tetragonal NbAl3 (I4/mmm, No. 139), Ta diffusion via vacancies, occupying the Al lattice site, associated with a missing Al atom
functional: RPBE on r2SCAN geometries
remark: the same calculation in r2SCAN missed its lab check; an upper bound
Ea for diffusion at constant cv: 0.83 eV

hexagonal Ti5Si3 (P6_3/mcm, No. 193), Mg diffusion via vacancies, occupying the Ti lattice site, associated with a missing Ti atom
functional: optB86b-vdW on r2SCAN geometries
remark: the same calculation in r2SCAN missed its lab check; a structure wasn't relaxed in its final electronic state
Ea for diffusion at constant cv: 2.60 eV

orthorhombic RhSi (Pnma, No. 62), Pd diffusion via vacancies, substitutional on the Si site, paired with a Si vacancy, b < a < c setting
functional: optB86b-vdW on r2SCAN geometries
remark: the same calculation in r2SCAN missed its lab check
Ea for diffusion at constant cv: 0.23 eV

orthorhombic TiSi2 (Cmcm, No. 63), Pd diffusion via vacancies, on the Si site, paired with a V_Si, axes a < c < b
functional: RPBE on r2SCAN geometries
remark: the same calculation in r2SCAN missed its lab check
Ea for diffusion at constant cv: 1.26 eV

cubic ScAl (Pm-3m, No. 221), Sn diffusion via vacancies, from substitutional Sn on the Sc sublattice plus an Sc vacancy, the most stable pair having Sn on an Al site
functional: DFT (r2SCAN)
remark: this method missed its lab check; the whole cell distorts, so it may depend on the cell's size; may not be converged with the cell's size; an upper bound
Ea for diffusion at constant cv: 0.89 eV

cubic TiC (Fm-3m, No. 225), Sn diffusion via vacancies, occupying the C lattice site, associated with a missing C atom
functional: RPBE on r2SCAN geometries
remark: the same calculation in r2SCAN missed its lab check
Ea for diffusion at constant cv: 2.51 eV

hexagonal WC (P-6m2, No. 187), Bi diffusion via vacancies, occupying the W lattice site, associated with a missing W atom
functional: RPBE on r2SCAN geometries
remark: the same calculation in r2SCAN missed its lab check
Ea for diffusion at constant cv: 3.12 eV

cubic IrAl (Pm-3m, No. 221), Pd diffusion via vacancies, occupying the Al lattice site, associated with a missing Al atom
functional: DFT (r2SCAN)
remark: this method missed its lab check; the ideal crystal is unstable in this method; may not be converged with the cell's size
Ea for diffusion at constant cv: 3.62 eV

cubic RhAl (Pm-3m, No. 221), Mo diffusion via vacancies, occupying the Al lattice site, associated with a missing Al atom
functional: optB86b-vdW on r2SCAN geometries
remark: the same calculation in r2SCAN missed its lab check
Ea for diffusion at constant cv: 2.85 eV

Ti2AlC (P63/mmc), Au migration by the vacancy mechanism, on Al's site, paired with a vacancy of Al
functional: RPBE on r2SCAN geometries
remark: the same calculation in r2SCAN missed its lab check
Ea for diffusion at constant cv: 0.67 eV

tetragonal Ru2Al3 (I4/mmm, No. 139), Ni diffusion via vacancies, occupying the Ru lattice site, associated with a missing Ru atom
functional: RPBE on r2SCAN geometries
remark: the same calculation in r2SCAN missed its lab check; an upper bound
Ea for diffusion at constant cv: 2.83 eV

cubic ZrN (Fm-3m, No. 225), Ge diffusion via vacancies, occupying the N lattice site, associated with a missing N atom
functional: optB86b-vdW on r2SCAN geometries
remark: the same calculation in r2SCAN missed its lab check
Ea for diffusion at constant cv: 3.27 eV

cubic PtAl2 (Fm-3m, No. 225), Zr diffusion via vacancies, occupying the Al lattice site, associated with a missing Al atom
functional: PBEsol on r2SCAN geometries
remark: the same calculation in r2SCAN missed its lab check
Ea for diffusion at constant cv: 0.76 eV

hexagonal TiB2 (P6/mmm, No. 191), Y diffusion via vacancies, occupying the Ti lattice site, associated with a missing Ti atom
functional: optB86b-vdW on r2SCAN geometries
remark: the same calculation in r2SCAN missed its lab check; may not be converged with the cell's size
Ea for diffusion at constant cv: 5.86 eV

Ni3Si (Pm-3m), W migration by the vacancy mechanism, on Ni's site, paired with a vacancy of Ni
functional: PBEsol on r2SCAN geometries
remark: the same calculation in r2SCAN missed its lab check; an upper bound
Ea for diffusion at constant cv: 0.75 eV

cubic HfC (Fm-3m, No. 225), Fe diffusion via vacancies, occupying the C lattice site, associated with a missing C atom
functional: RPBE on r2SCAN geometries
remark: the same calculation in r2SCAN missed its lab check
Ea for diffusion at constant cv: 2.13 eV